Calculated properties

Compound, Space group, Theory, Volume [Å³ per atom]
MgZn2Te3, P63mc, MACE-MPA-0 (machine-learned potential), 32